gas-phase reaction MoF4 + NH3 → MoF3(NH2) + HF by ωB97M-V//PBE0-D3(BJ) (remark: not checked against measurements; the saddle lies below the separated products; the barrier from the reactants' complex may be much higher) → activation enthalpy at 298 K (one step, from separated reactants) 20.7 kJ/mol, Gibbs energy of activation at 298 K and 1 bar (one step, from separated reactants) 60 kJ/mol, Gibbs energy of activation at 500 K and 1 bar (one step, from separated reactants) 88 kJ/mol, Gibbs energy of activation at 700 K and 1 bar (one step, from separated reactants) 115 kJ/mol
gas-phase reaction GeMe3(NiPr2) → GeHMe3 + iPrN=CMe2 by ωB97M(2)//PBE0-D3(BJ) (remark: not checked against measurements) → activation enthalpy at 298 K (one step) 296.8 kJ/mol
gas-phase addition reaction of MoO2Br2 with SiH2Cl2 giving MoO(SiH2ClO)Br2Cl by r²SCAN-D4//ωB97X-D3(BJ) (remark: not checked against measurements) → activation enthalpy at 298 K (from separated reactants, singlet path) 64.6 kJ/mol
CuCl + CH3 → Cu + CH3Cl abstraction channel in the gas phase by PW6B95-D3(BJ)//ωB97X-D3(BJ) (remark: the same calculation in ωB97M-V missed its lab check on activation energies) → activation enthalpy at 298 K (from separated reactants, doublet path) 24.6 kJ/mol